HSE06 gives Au6PNbS8 [P-4m2] a calculated smallest direct gap of 1.367 eV.